Simulation summary

Calculations on a 2D slab of InGa$_2$Te$_3$ with HSE03 (remark: doubtful: it includes the strain energy of another functional's geometry) yield a mixing energy relative to isostructural GaTe and InTe sheets of 8.540 meV/atom.
Calculations on a 2D slab of In$_5$GaTe$_6$ with PET-OMat-S+D3(BJ) (machine-learned potential) (remark: doubtful: the cell and its end members may not have kept one structure) yield a mixing energy relative to isostructural GaTe and InTe sheets of 4.745 meV/atom.